First-principles data

GaAlCuS3Br (space group Cm), +1.5% shear deformation between [001] and [010]
functional: PBEsol
lowest optical phonon at the zone centre (negative if imaginary): 50.71 cm⁻¹

BaAu2SiS3Se (space group P1)
functional: r²SCAN+D3(BJ)-ATM
remark: doubtful: it includes the strain energy of another functional's geometry
formation energy: -1.00 eV/atom

Na2GaI3 (space group Immm)
functional: LDA
formation energy: -1.24 eV/atom

Mo2Ge (space group P-31m)
functional: PET-OMAD-S (machine-learned potential)
volume: 18.2 Å³/atom

ordered Ba0.5Sr0.5Al2O4 (space group P-31m)
functional: MACE-MPA-0 (machine-learned potential)
elastic constant C44: 40.92 GPa
Poisson's ratio (Hill average): 0.283
longitudinal speed of sound in a polycrystal: 6.358 km/s
transverse speed of sound in a polycrystal: 3.499 km/s
elastic Debye temperature: 481.1 K

AlB3N3Sb (space group R3m)
functional: MACE-MPA-0 (machine-learned potential)
lowest optical phonon at the zone centre (negative if imaginary): 46.44 cm⁻¹

Zn2HgTe3 (space group P3m1)
functional: r²SCAN
theoretical smallest direct gap: 0.661 eV

GaCoOsTi (space group F-43m)
functional: PBEsol
bulk modulus: 235 GPa

SrLaPt4 (space group C2/m)
functional: SG4
theoretical band gap: 0.00 eV

AuV (space group P2_1/m)
functional: RPA@r²SCAN
formation energy: -0.01 eV/atom

Sn2WZrS8 (space group C2/m)
functional: r²SCAN
formation energy: -0.79 eV/atom

Mg3N2 (space group R-3c)
functional: PBEsol
volume: 12.0 Å³/atom